Computed values

| compound | case | functional | remark | initial-state O 1s core-level shift (CLS) from the mean O binding energy in the defect-free film [eV] | defect-induced initial-state shift in the O 1s binding energy of the same atom [eV] |
|---|---|---|---|---|---|
| amorphous InGaZnO4 (cooled at 270 K/ps) | O atom (bonded to 1 In and 2 Ga; 3.01 Å from the defect) at an O vacancy holding one H (charge -1; as H on metal; the missing O was bonded to 1 In, 1 Ga and 2 Zn; nearest metals Ga at 1.9 Å, Zn at 2.4 Å, Zn at 2.5 Å, In at 2.9 Å and Ga at 3.4 Å) | r²SCAN | not checked against measurements; a learned potential made the glass; it may ionize in a larger cell; metals trap two of the electrons, and in HSE06 such forms are almost never as stable as charge +1; without the cell's charged background, about 0.2 eV higher per unit of positive charge; with the core hole its sign may differ | 0.21 | -0.09 |